An O atom (bonded to 1 Ga and 2 Zn; 3.88 Å from the defect) at interstitial H (charge -1; as a hydroxyl; nearest metals Zn at 2.6 Å, Zn at 2.6 Å, Zn at 2.6 Å, Zn at 2.7 Å and Zn at 2.7 Å) in amorphous GaZnO_x (Ga/Zn = 2/1) was studied in LAK on r²SCAN geometries (remark: such values missed their lab check; a learned potential made the glass; metals trap two of the electrons, and in HSE06 such forms are almost never as stable as charge +1; includes a lasting rearrangement of the glass), where its NQCC C_Q for ¹⁷O equals 5.09 MHz.
An O atom (bonded to 4 In at 2.10 to 2.46 Å) in amorphous In-Zn oxide (In:Zn = 5:1) (defect-free, quenched sample 2) was studied in r²SCAN (remark: such values missed their lab check; a learned potential made the glass), where its NQCC C_Q for ¹⁷O equals -1.86 MHz and its EFG asymmetry parameter η equals 0.50.
An O atom (bonded to 4 Zn; 3.38 Å from the defect) at interstitial H (charge -1; as a hydroxyl; nearest metals Zn at 2.4 Å, Zn at 2.4 Å, Zn at 2.6 Å, Zn at 2.6 Å and Zn at 2.7 Å) in amorphous GaZnO_x (Ga/Zn = 1/5) was studied in r²SCAN (remark: such values missed their lab check; a learned potential made the glass; metals trap two of the electrons, and in HSE06 such forms are almost never as stable as charge +1; includes a lasting rearrangement of the glass), where its NQCC C_Q for ¹⁷O equals -0.87 MHz and its EFG asymmetry parameter η equals 0.50.
An O atom (bonded to 1 In, 1 Ga and 1 Zn; 2.79 Å from the defect) at an O vacancy holding two H (charge +2; as one H on metal and a hydroxyl; the missing O was bonded to 3 In and 1 Zn; nearest metals Zn at 1.7 Å, In at 2.2 Å, In at 2.3 Å, In at 2.5 Å and Zn at 3.0 Å) in InGaZnO4 (amorphous) was studied in LAK on r²SCAN geometries (remark: such values missed their lab check; a learned potential made the glass), where its NQCC C_Q for ¹⁷O equals 3.57 MHz.
An O atom (bonded to 3 In and 1 Zn; 3.34 Å from the defect) at an O vacancy holding one H (charge +1; as H on metal; the missing O was bonded to 4 In; nearest metals In at 2.1 Å, In at 2.3 Å, In at 2.3 Å, In at 2.5 Å and Ga at 3.5 Å) in amorphous 3:1:2 indium-gallium-zinc oxide was studied in r²SCAN (remark: such values missed their lab check; a learned potential made the glass), where its NQCC C_Q for ¹⁷O equals -1.84 MHz and its EFG asymmetry parameter η equals 0.35.
Within HSE06 on r²SCAN geometries, an O atom (bonded to 1 In and 2 Ga; 3.00 Å from the defect) at an O vacancy (charge 0; the missing O was bonded to 1 In, 1 Ga and 2 Zn; nearest metals Ga at 1.4 Å, Zn at 1.4 Å, In at 2.5 Å, Zn at 2.7 Å and Zn at 3.4 Å) in amorphous In-Ga-Zn oxide (In:Ga:Zn = 1:3:2) (remark: such values missed their lab check; a learned potential made the glass) is found to have a NQCC C_Q for ¹⁷O of 6.10 MHz.
Within HSE06 on r²SCAN geometries, an O atom (bonded to 3 In; 3.92 Å from the defect) at an O vacancy (charge +2; the missing O was bonded to 1 In and 2 Ga; nearest metals Ga at 2.1 Å, In at 2.3 Å, Ga at 2.8 Å, In at 3.4 Å and Ga at 3.4 Å) in amorphous InGaO_x (In/Ga = 3/1) (remark: such values missed their lab check; a learned potential made the glass; includes a lasting rearrangement of the glass) is found to have a NQCC C_Q for ¹⁷O of 5.92 MHz.
An O atom (bonded to 1 Ga and 2 Zn; to 1 Ga and 3 Zn without the defect; 3.00 Å from the defect) at an O vacancy holding one H (charge +1; as H on metal; the missing O was bonded to 1 Ga and 2 Zn; nearest metals Zn at 1.9 Å, Ga at 1.9 Å, Zn at 2.3 Å, Zn at 3.5 Å and In at 3.6 Å) in amorphous 1:1:4 indium-gallium-zinc oxide was studied in LAK on r²SCAN geometries (remark: such values missed their lab check; a learned potential made the glass), where its NQCC C_Q for ¹⁷O equals 2.33 MHz.
An O atom (bonded to 3 In; 3.06 Å from the defect) at an O vacancy (charge 0; the missing O was bonded to 1 In, 1 Ga and 2 Zn; nearest metals Ga at 1.6 Å, In at 1.7 Å, Zn at 2.4 Å, Zn at 2.5 Å and Zn at 3.5 Å) in amorphous In-Ga-Zn oxide (In:Ga:Zn = 4:1:1) was studied in HSE06 on r²SCAN geometries (remark: such values missed their lab check; a learned potential made the glass), where its NQCC C_Q for ¹⁷O equals 5.78 MHz.
An O atom (bonded to 4 Ga; 1.89 Å from the defect) at interstitial H (charge +1; as a hydroxyl; nearest metals Ga at 2.3 Å, Ga at 2.4 Å, Ga at 2.5 Å, Ga at 2.7 Å and Ga at 3.1 Å) in Ga2O3 (amorphous) was studied in LAK on r²SCAN geometries (remark: such values missed their lab check; a learned potential made the glass), where its NQCC C_Q for ¹⁷O equals 2.45 MHz.
An O atom (bonded to 4 In at 2.10 to 2.44 Å) in amorphous In2O3 (defect-free, quenched sample 4) was studied in HSE06 on r²SCAN geometries (remark: such values missed their lab check; a learned potential made the glass), where its NQCC C_Q for ¹⁷O equals -2.24 MHz.
An O atom (bonded to 3 In and 1 Ga at 1.90 to 2.29 Å) in amorphous InGaO_x (In/Ga = 1/1) (melt-quench model no. 1, without defects) was studied in r²SCAN with semicore states (remark: such values missed their lab check; a learned potential made the glass; the sign means little, as η is near 1), where its NQCC C_Q for ¹⁷O equals -0.47 MHz.
Within r²SCAN, an O atom (bonded to 3 In and 1 Zn; 3.04 Å from the defect) at an O vacancy holding one H (charge +1; as H on metal; the missing O was bonded to 1 In and 3 Zn; nearest metals Zn at 1.9 Å, Zn at 2.0 Å, In at 2.3 Å, Zn at 2.4 Å and Zn at 3.1 Å) in amorphous InZnO_x (In/Zn = 1/3) (remark: such values missed their lab check; a learned potential made the glass) is found to have a NQCC C_Q for ¹⁷O of -2.21 MHz and an EFG asymmetry parameter η of 0.67.
An O atom (bonded to 1 In, 1 Ga and 2 Zn; to 1 In, 1 Ga and 1 Zn without the defect; 2.96 Å from the defect) at interstitial H (charge -1; as H on metal; nearest metals Zn at 1.5 Å, Zn at 1.9 Å, Zn at 2.3 Å, In at 2.7 Å and Zn at 3.3 Å) in amorphous In-Ga-Zn oxide (In:Ga:Zn = 2:1:2) was studied in LAK on r²SCAN geometries (remark: such values missed their lab check; a learned potential made the glass; usually not the lowest form at this charge; includes a lasting rearrangement of the glass), where its NQCC C_Q for ¹⁷O equals 2.57 MHz.
An O atom (bonded to 1 In, 1 Ga and 1 Zn; 2.08 Å from the defect) at an O vacancy holding two H (charge +2; as one H on metal and a hydroxyl; the missing O was bonded to 2 In, 1 Ga and 1 Zn; nearest metals Ga at 1.8 Å, In at 2.2 Å, Zn at 2.5 Å, In at 2.5 Å and In at 3.6 Å) in amorphous In-Ga-Zn oxide (In:Ga:Zn = 2:3:1) was studied in r²SCAN (remark: such values missed their lab check; a learned potential made the glass), where its NQCC C_Q for ¹⁷O equals 4.37 MHz and its EFG asymmetry parameter η equals 0.28.
Within LAK on r²SCAN geometries, an O atom (bonded to 3 In and 1 Zn; 2.47 Å from the defect) at an O vacancy holding one H (charge -1; as H on metal; the missing O was bonded to 3 In and 1 Zn; nearest metals In at 1.7 Å, In at 2.0 Å, In at 2.3 Å, In at 3.5 Å and In at 3.9 Å) in amorphous 10:1:1 indium-gallium-zinc oxide (remark: such values missed their lab check; a learned potential made the glass; it may ionize in a larger cell; metals trap two of the electrons, and in HSE06 such forms are almost never as stable as charge +1) is found to have a NQCC C_Q for ¹⁷O of 2.80 MHz.
Within r²SCAN, an O atom (bonded to 3 In and 1 Ga; 3.01 Å from the defect) at an O vacancy holding one H (charge +1; as H on metal; the missing O was bonded to 2 In and 2 Ga; nearest metals In at 2.0 Å, Ga at 2.3 Å, In at 2.3 Å, Ga at 2.4 Å and In at 2.9 Å) in amorphous 3:2:1 indium-gallium-zinc oxide (remark: such values missed their lab check; a learned potential made the glass) is found to have a NQCC C_Q for ¹⁷O of 1.84 MHz and an EFG asymmetry parameter η of 0.20.
Within LAK on r²SCAN geometries, an O atom (bonded to 3 In and 1 Ga; 3.70 Å from the defect) at interstitial H (charge -1; as H on metal; nearest metals In at 1.9 Å, In at 1.9 Å, In at 2.5 Å, In at 2.8 Å and Zn at 3.3 Å) in amorphous 5:1:3 indium-gallium-zinc oxide (remark: such values missed their lab check; a learned potential made the glass; usually not the lowest form at this charge) is found to have a NQCC C_Q for ¹⁷O of 2.64 MHz.
Within HSE06 on r²SCAN geometries, an O atom (bonded to 2 In and 2 Zn; to 2 In and 1 Zn without the defect; 3.32 Å from the defect) at interstitial H (charge -1; as a hydroxyl; nearest metals In at 2.5 Å, In at 2.7 Å, Zn at 2.8 Å, Zn at 2.8 Å and In at 2.9 Å) in amorphous In-Ga-Zn oxide (In:Ga:Zn = 2:1:1) (remark: such values missed their lab check; a learned potential made the glass; the structure isn't a minimum in HSE06; metals trap two of the electrons, and in HSE06 such forms are almost never as stable as charge +1; includes a lasting rearrangement of the glass) is found to have a NQCC C_Q for ¹⁷O of -1.78 MHz.
Within LAK on r²SCAN geometries, an O atom (bonded to 1 In and 2 Zn; 2.71 Å from the defect) at an O vacancy holding two H (charge +2; as one H on metal and a hydroxyl; the missing O was bonded to 1 Ga and 3 Zn; nearest metals Zn at 1.8 Å, Zn at 1.9 Å, Zn at 2.1 Å, Ga at 2.4 Å and In at 3.4 Å) in amorphous In-Ga-Zn oxide (In:Ga:Zn = 1:2:1) (remark: such values missed their lab check; a learned potential made the glass) is found to have a NQCC C_Q for ¹⁷O of 3.97 MHz.
An O atom (bonded to 1 In and 3 Zn; 3.68 Å from the defect) at interstitial H (charge -1; as a hydroxyl; nearest metals Zn at 2.4 Å, Zn at 2.5 Å, In at 2.6 Å, In at 2.6 Å and In at 3.1 Å) in amorphous 5:1:6 indium-gallium-zinc oxide was studied in r²SCAN (remark: such values missed their lab check; a learned potential made the glass; it may ionize in a larger cell; metals trap two of the electrons, and in HSE06 such forms are almost never as stable as charge +1; includes a lasting rearrangement of the glass), where its NQCC C_Q for ¹⁷O equals 2.58 MHz and its EFG asymmetry parameter η equals 0.27.
Within HSE06 on r²SCAN geometries, an O atom (bonded to 2 In and 2 Zn; 3.74 Å from the defect) at an O vacancy holding two H (charge +2; as one H on metal and a hydroxyl; the missing O was bonded to 2 In and 2 Ga; nearest metals Ga at 1.8 Å, Ga at 2.2 Å, In at 2.4 Å, In at 2.5 Å and Zn at 3.5 Å) in amorphous 4:2:3 indium-gallium-zinc oxide (remark: such values missed their lab check; a learned potential made the glass) is found to have a NQCC C_Q for ¹⁷O of 3.09 MHz.
Within HSE06 on r²SCAN geometries, an O atom (bonded to 3 Ga; 3.78 Å from the defect) at interstitial H (charge +1; as a hydroxyl; nearest metals Ga at 2.4 Å, Ga at 2.4 Å, Ga at 2.7 Å, Ga at 2.8 Å and Ga at 3.0 Å) in amorphous In-Ga oxide (In:Ga = 1:2) (remark: such values missed their lab check; a learned potential made the glass; includes a lasting rearrangement of the glass) is found to have a NQCC C_Q for ¹⁷O of 5.78 MHz.
An O atom (bonded to 3 In and 1 Ga; 2.58 Å from the defect) at interstitial H (charge -1; as a hydroxyl; nearest metals In at 2.4 Å, In at 2.5 Å, In at 2.6 Å, Ga at 2.8 Å and In at 3.1 Å) in amorphous InGaO_x (In/Ga = 2/1) was studied in LAK on r²SCAN geometries (remark: such values missed their lab check; a learned potential made the glass; the structure isn't a minimum in HSE06; it may ionize in a larger cell; metals trap two of the electrons, and in HSE06 such forms are almost never as stable as charge +1), where its NQCC C_Q for ¹⁷O equals -2.21 MHz.